Simulation summary

Lu1 Rh1 Sn1 [P31m], neutral lutetium on the rhodium site (next to 6 Lu and 3 Sn), supercell of 27 atoms; r²SCAN; mean outward shift of the defect site's first shell of neighbours 0.169 Å; largest shift of a host atom 0.421 Å
Al3 As1 In3 P5 [P1], neutral arsenic on the indium site (site 1 of 3), supercell of 24 atoms; r²SCAN; mean outward shift of the defect site's first shell of neighbours -0.005 Å; largest shift of a host atom 0.104 Å
La2 O1 S2 [Ibam], neutral sulfur vacancy, supercell of 30 atoms; r²SCAN; mean outward shift of the defect site's first shell of neighbours 0.013 Å; largest shift of a host atom 0.184 Å
Pt3 Se8 Ta1 [P-3m1], neutral selenium vacancy (site 2 of 4), supercell of 36 atoms; r²SCAN+D3(BJ); mean outward shift of the defect site's first shell of neighbours -0.011 Å; largest shift of a host atom 0.127 Å
CuInTe2 [R3m], neutral Te vacancy (next to 3 Cu and 1 In), 28-atom cell; r²SCAN; mean outward shift of the defect site's first shell of neighbours 0.205 Å; largest shift of a host atom 1.008 Å
VCo4Al5 [P4/mmm], neutral Al-on-Co antisite (site 1 of 2), 40-atom cell; r²SCAN; mean outward shift of the defect site's first shell of neighbours 0.100 Å; largest shift of a host atom 0.105 Å
Si11 Sn1 [C222], neutral tin vacancy, supercell of 48 atoms; r²SCAN; mean outward shift of the defect site's first shell of neighbours -0.368 Å; largest shift of a host atom 0.429 Å
C2 Ni1 Yb1 [Amm2], neutral carbon vacancy, supercell of 32 atoms; GGA-PBEsol; mean outward shift of the defect site's first shell of neighbours 0.082 Å; largest shift of a host atom 0.181 Å
Ge2 Hf2 Ta1 [P4/mbm], neutral germanium vacancy, supercell of 30 atoms; r²SCAN; mean outward shift of the defect site's first shell of neighbours -0.037 Å; largest shift of a host atom 0.107 Å
Pd12 W1 [Im-3], neutral palladium vacancy, supercell of 26 atoms; r²SCAN; mean outward shift of the defect site's first shell of neighbours -0.043 Å; largest shift of a host atom 0.138 Å
Ag2 Sb1 Sn1 Te4 [P2/m], neutral silver vacancy (site 1 of 2), supercell of 32 atoms; r²SCAN; mean outward shift of the defect site's first shell of neighbours 0.030 Å; largest shift of a host atom 0.107 Å
Pd1 Sr1 Te1 [P63/mmc], neutral palladium vacancy, supercell of 24 atoms; r²SCAN; mean outward shift of the defect site's first shell of neighbours -0.064 Å; largest shift of a host atom 0.064 Å
MnNiSe2 [P-3m1], neutral Se-on-Ni antisite, 36-atom cell; r²SCAN; mean outward shift of the defect site's first shell of neighbours 0.112 Å; largest shift of a host atom 0.164 Å
YZnRhGe2 [I-4m2], neutral Rh vacancy, 25-atom cell; r²SCAN; mean outward shift of the defect site's first shell of neighbours -0.040 Å; largest shift of a host atom 0.053 Å
Sr3Mg4Y [P4/mmm], neutral Mg-on-Sr antisite (next to 8 Mg, 5 Sr and 1 Y), 32-atom cell; r²SCAN; mean outward shift of the defect site's first shell of neighbours -0.177 Å; largest shift of a host atom 0.526 Å
SrCaHgP2 [Cmc21], neutral Hg-on-Ca antisite, 30-atom cell; r²SCAN; mean outward shift of the defect site's first shell of neighbours 0.021 Å; largest shift of a host atom 0.472 Å